HSE06 (partly with r2SCAN force constants) + T-matrix and Boltzmann transport gives Co on Si's site in 4H-SiC (P63mc) (4H polytype, hexagonal (h) Si site, charge +1, no free-carrier scattering, 1e20 defects/cm³, averaged over directions) (remark: the same calculation in r2SCAN missed its lab check on dopants that give free carriers; the defect's scattering is probably a little low; from a small supercell, whose images affect the defect strongly) a lattice thermal conductivity κL at 200 K of 452 W m-1 K-1, a lattice thermal conductivity κL at 400 K of 178 W m-1 K-1 and a lattice thermal conductivity κL at 600 K of 117 W m-1 K-1.